Crystal  Space group  System  Functional  Magnetic moment per atom [Bohr magnetons per atom]
CMn2  C2/m  spins 90° spiral  AM05  0.00